DFT results

zinc-blende magnesium selenide, +3.38% shear strain between [001] and [110] | GLLB-SC | electron band mass 0.23 m_e
Ag3NO3Se (space group R3c, rhombohedral) | DFT (r2SCAN) | bulk modulus 55 GPa